Simulation summary

Task: estimate the r²SCAN + SOC result for electrons in La2YScO6 (P21/c).
Answer: Seebeck coefficient at 300 K and a carrier concentration of 1e+18 cm⁻³ -578 uV/K, Seebeck coefficient at 300 K and a carrier concentration of 1e+19 cm⁻³ -380 uV/K, Seebeck coefficient at 300 K and a carrier concentration of 1e+20 cm⁻³ -194 uV/K and Seebeck coefficient at 300 K and a carrier concentration of 1e+21 cm⁻³ -66 uV/K

Q: What does HSE06 + SOC give for conduction-band electrons in Ba2CaGa2As4 (C2/m, no. 12)?
A: The Seebeck coefficient at 300 K and a carrier concentration of 1e+18 cm⁻³ is -422 uV/K, the Seebeck coefficient at 300 K and a carrier concentration of 1e+19 cm⁻³ is -236 uV/K, the Seebeck coefficient at 300 K and a carrier concentration of 1e+20 cm⁻³ is -108 uV/K and the Seebeck coefficient at 300 K and a carrier concentration of 1e+21 cm⁻³ is -11 uV/K.

Task: estimate the r²SCAN + SOC result for hole transport in Cs2Pt3S4 (Fmmm, no. 69).
Answer: Seebeck coefficient at 300 K and a carrier concentration of 1e+18 cm⁻³ 616 uV/K, Seebeck coefficient at 300 K and a carrier concentration of 1e+19 cm⁻³ 420 uV/K, Seebeck coefficient at 300 K and a carrier concentration of 1e+20 cm⁻³ 239 uV/K and Seebeck coefficient at 300 K and a carrier concentration of 1e+21 cm⁻³ 87 uV/K

Task: estimate the HSE06 + SOC result for hole transport in SrSiP2 (I-42d, no. 122).
Answer: Seebeck coefficient at 300 K and a carrier concentration of 1e+18 cm⁻³ 388 uV/K, Seebeck coefficient at 300 K and a carrier concentration of 1e+19 cm⁻³ 199 uV/K and Seebeck coefficient at 300 K and a carrier concentration of 1e+20 cm⁻³ 63 uV/K